FeAl<sub>2</sub>B<sub>2</sub> (P4/mbm) by r²SCAN → optical absorption per unit volume of a small spherical particle in water between 400 and 700 nm 10 μm²/μm³, optical absorption per unit volume of a small spherical particle in water between 700 and 1350 nm 5.7 μm²/μm³
podlesnoite (BaCa<sub>2</sub>(CO<sub>3</sub>)<sub>2</sub>F<sub>2</sub>) by r²SCAN → avg. Bader charge (Ba) 1.72 e, avg. Bader charge (Ca) 1.66 e, avg. Bader charge (C) 2.33 e, avg. Bader charge (O) -1.34 e, avg. Bader charge (F) -0.85 e
Ba<sub>2</sub>Te<sub>3</sub> (P-1) by r2SCAN+rVV10 → rate of change of the band gap with pressure -72.3 meV/GPa, computed ∂E<sub>g</sub>/∂(ln V) 1.94 eV, computed hydrostatic deformation potential of the lowest direct gap (dE/d ln V) 1.70 eV, bulk modulus −V(∂P/∂V) 26.9 GPa
P<sub>2</sub>N<sub>7</sub>H<sub>12</sub>Br (P-1) by r2SCAN+rVV10 → V/N 10 A^3/atom
HfTi<sub>3</sub>Ni<sub>2</sub> (Cmcm) by r²SCAN → net spin moment 0.1 μ_B/atom
Mn<sub>2</sub>Fe<sub>4</sub>Al<sub>2</sub>C (P4/mmm) by r²SCAN → net spin moment 1.7 μ_B/atom
ZrTi<sub>7</sub>N<sub>8</sub> (Fm-3m) by r²SCAN → plasma frequency 7.08 eV, √⟨v_F²⟩ 6.78 ×10⁵ m/s, bulk resistivity × electron mean free path 6.86 ×10⁻¹⁶ Ω m²
Nb2VSi6 (C222) by r²SCAN → ε<sub>2</sub> at 0.5 eV excluding the intraband (Drude) term 31, ε<sub>2</sub> at 0.75 eV excluding the intraband (Drude) term 13, ε<sub>2</sub> at 1 eV excluding the intraband (Drude) term 14, ε<sub>2</sub> at 1.25 eV excluding the intraband (Drude) term 15, ε<sub>2</sub> at 1.5 eV excluding the intraband (Drude) term 18, ε<sub>2</sub> at 2 eV excluding the intraband (Drude) term 23
Y<sub>2</sub>CuSi (Amm2) by r²SCAN → Y 4d partial density of states at the Fermi level per eV per Y atom 0.95, Cu 3d partial density of states at the Fermi level per eV per Cu atom 0.12, Si 3p partial density of states at the Fermi level per eV per Si atom 0.20
Hf3Zr2In2 (C2/m) by r²SCAN → ε<sub>2</sub> at 0.5 eV excluding the intraband (Drude) term 64, ε<sub>2</sub> at 0.75 eV excluding the intraband (Drude) term 53, ε<sub>2</sub> at 1 eV excluding the intraband (Drude) term 41, ε<sub>2</sub> at 1.25 eV excluding the intraband (Drude) term 30, ε<sub>2</sub> at 1.5 eV excluding the intraband (Drude) term 27, ε<sub>2</sub> at 2 eV excluding the intraband (Drude) term 22
ThBrF<sub>3</sub> (Pnma) by r2SCAN shifted to the HSE06 gap → direct absorption edge (α = 1 μm⁻¹) 5.37 eV, computed onset energy in excess of the band gap E<sub>g</sub> 0.28 eV, direct absorption edge (α = 10 μm⁻¹) 5.63 eV, absorption coefficient at 589 nm from direct transitions 0.00 per μm, theoretical maximum power conversion efficiency of a 0.5 μm thick solar cell from direct absorption 0.0 %
LaRhGe (P2<sub>1</sub>/c) by r²SCAN → D(E<sub>F</sub>) 0.73 per eV per atom
Hf<sub>2</sub>FeRh (P4/mmm) by r²SCAN → avg. Bader charge (Hf) 1.42 e, avg. Bader charge (Fe) -1.25 e, avg. Bader charge (Rh) -1.59 e
CuAg<sub>2</sub>Zn (P4mm) by r²SCAN → real part ε<sub>1</sub> of the complex permittivity for 633 nm light -20, imaginary relative permittivity (2nk) at 633 nm 3.9
Tl<sub>3</sub>TeF (Pm-3m) by r2SCAN + spin-orbit coupling → valence-band spin splitting 0.00 meV, valence-band spin-splitting strength α<sub>v</sub> 0.00 eV Å, SOC-induced conduction-band spin splitting 0.00 meV, spin-splitting coefficient α for conduction electrons 0.00 eV Å
Ti<sub>5</sub>MnRu<sub>6</sub> (Immm) by r²SCAN → net spin moment 0.3 μ_B/atom
Mg<sub>3</sub>GaSn<sub>2</sub> (Cmmm) by r²SCAN → shortest Mg–Ga distance 3.03 angstrom, shortest Mg–Sn distance 3.03 angstrom
Pr4Mg7Ge6 (C2/m) by r²SCAN → (ρλ)_max (worst transport axis) 57.4 ×10⁻¹⁶ Ω m²
Ba<sub>8</sub>In<sub>6</sub>O<sub>17</sub> (C2/m) by r²SCAN → energy separation ΔE to the next valence band 0.09 eV
CrFe<sub>6</sub>Al<sub>5</sub> (Cmmm) by r²SCAN → D(E<sub>F</sub>) 0.54 per eV per atom
Rb<sub>2</sub>LaNpS<sub>4</sub> (P2/m) by r2SCAN+rVV10 → avg. Bader charge (Rb) 0.80 e, avg. Bader charge (La) 1.91 e, avg. Bader charge (Np) 1.90 e, avg. Bader charge (S) -1.35 e
Y<sub>2</sub>PdAu (P2<sub>1</sub>/m) by r²SCAN → elastic modulus c<sub>11</sub> 127 GPa, elastic modulus c<sub>12</sub> 83.7 GPa, elastic modulus c<sub>13</sub> 69.8 GPa, elastic modulus c<sub>22</sub> 125 GPa, elastic modulus c<sub>23</sub> 72.1 GPa, elastic modulus c<sub>33</sub> 111 GPa
LiPaIr (P4/nmm) by r²SCAN → principal component of the electric field gradient at the lithium site -0.06 ×10²¹ V/m², asymmetry parameter η of the Li EFG tensor 0.00, absolute value of the nuclear quadrupole coupling constant of lithium 0.062 MHz, highest-frequency Li NQR line 0.031 MHz
SrNiCuGa (R3m) by r²SCAN → average volume of strontium atoms by Bader partitioning 21.1 Å^3, average volume of nickel atoms by Bader partitioning 19.2 Å^3, average volume of copper atoms by Bader partitioning 18.9 Å^3, average volume of gallium atoms by Bader partitioning 20.8 Å^3